Calculated properties

When VCo$_{3}$Zn$_{2}$ [Cmmm] is calculated with r2SCAN, the average V Bader charge is 1.04 e, the average Co Bader charge is -0.40 e and the average Zn Bader charge is 0.08 e.